Simulation summary

[r2SCAN+rVV10+SOC] Ba1 Cu2 Mg1(10-10) surface in #194, d_slab = 7.8 Å (remark: doubtful: it includes the strain energy of another functional's geometry): specific surface energy = 1.04 J/m²
[SevenNet-l3i5 (machine-learned potential)] Fe1 Nb1 Ru2(110) surface in #123, d_slab = 8.8 Å: specific surface energy = 1.85 J/m²